First-principles data

| crystal | system | theory | remark | passivation reaction energy (negative if exothermic) exchanging atoms with Si and α-Ga (Fermi level at mid-gap of Al0.25Ga0.75N) [eV] |
|---|---|---|---|---|
| Si substituting for the Ga of a Ga dangling bond with three N back-bonds near the interface of Si3N4 on the polar faces of Al0.25Ga0.75N | interface 1: metal-face Al0.25Ga0.75N(0001)/Si3N4, 0.6 Å into Al0.25Ga0.75N | hybrid DFT (HSE06) | one site in one model; the defect moves or rebonds away from this site; a hybrid's energy for a metal is a doubtful reference; not checked against measurements | -0.51 |